With ωB97X-D3(BJ), we obtain for the oxidative addition of CH4 to Ir(acac)(CO)2 to form IrH(acac)(CH3)(CO)2 in the gas phase (acac: acetylacetonate) (remark: a species has a lower, rearranged form) a reaction entropy change ΔS at 298 K and a pressure of 1 bar of -127.2 J/(mol K) and a change in zero-point energy on reaction of 2.2 kJ/mol.
Calculations on the gas-phase oxidative addition Rh(MeCp) + NH3 → RhH(MeCp)(NH2) with ωB97X-D3(BJ) yield a reaction entropy change ΔS at 298 K and a pressure of 1 bar of -163.2 J/(mol K) and a change in zero-point energy on reaction of 5.0 kJ/mol.
Calculations on the gas-phase oxidative addition Ir(EtCp) + H2 → IrH2(EtCp) with ωB97X-D3(BJ) yield a reaction entropy change ΔS at 298 K and a pressure of 1 bar of -135.7 J/(mol K) and a change in zero-point energy on reaction of 18.7 kJ/mol.
With ωB97X-D3(BJ), we obtain for the addition MoO2Br2(g) + CH4(g) → Mo(CH3O)(OH)Br2(g) a reaction entropy change ΔS at 298 K and a pressure of 1 bar of -102.7 J/(mol K) and a change in zero-point energy on reaction of 10.0 kJ/mol.
Calculations on the gas-phase oxidative addition Rh(acac)(cod) + Si2H6 → Rh(SiH3)2(acac)(cod) (acac: acetylacetonate, cod: 1,5-cyclooctadiene) with ωB97X-D3(BJ) yield a reaction entropy change ΔS at 298 K and a pressure of 1 bar of -169.9 J/(mol K) and a change in zero-point energy on reaction of 9.6 kJ/mol.
Calculations on the gas-phase ligand exchange Ta(CH3O)5 + AlH3 → TaH(CH3O)4 + AlH2(CH3O) with ωB97X-D3(BJ) yield a reaction entropy change ΔS at 298 K and a pressure of 1 bar of 26.1 J/(mol K) and a change in zero-point energy on reaction of 5.9 kJ/mol.
Calculations on the gas-phase reaction CH3C(O)OH + cyclo[OSiH2OSiH2OSiH2OSiH2] → CH3C(O)OSiH2OSiH2OSiH2OSiH2OH (second reactant: a molecular model of a siloxane ring of four Si; surface modeled: silica) with ωB97X-D3(BJ) yield a reaction entropy change ΔS at 298 K and a pressure of 1 bar of -159.9 J/(mol K) and a change in zero-point energy on reaction of 2.9 kJ/mol.
With ωB97X-D3(BJ), we obtain for the ligand redistribution MoOF4(g) + AlI3(g) → MoOF3I(g) + AlFI2(g) a reaction entropy change ΔS at 298 K and a pressure of 1 bar of 25.3 J/(mol K) and a change in zero-point energy on reaction of -0.6 kJ/mol.